B-for-C substitution in the near-interface region of SiO2 on polar-oriented 4H-SiC, 6.4 Å deep in 4H-SiC, interface 1, Si-face (0001) 4H-SiC/SiO2 by TASK (remark: one site in one model; one charge is only metastable; the same calculation in HSE06 missed its lab check) → (+1/0) charge transition level above the VBM of 4H-SiC -0.13 eV
interstitial hydrogen near the 4H-SiC(0001)/Al2O3 interface, interface 2, 4H-SiC(000-1) (C face) against a-Al2O3, site 4.6 Å into the Al2O3, nearest neighbours 1 O for charge +1 and 1 O for charge -1 by HSE06 hybrid DFT (remark: one site in one model; includes a wider rearrangement of the stack; involves a charge that breaks a bond of the interface's own; the H stays a proton, with its electrons on the stack's own atoms; not converged with the cell's size; its depth differs with its charge; this method missed its lab check) → (+1/-1) charge transition level above the VBM of 4H-SiC 0.66 eV, energy of the 4H-SiC CBM above the +1/-1 transition level 2.48 eV, thermodynamic transition level ε(+1/-1) relative to the valence band maximum of amorphous Al2O3 2.69 eV, (+1/-1) charge transition level below the CBM of amorphous Al2O3 2.75 eV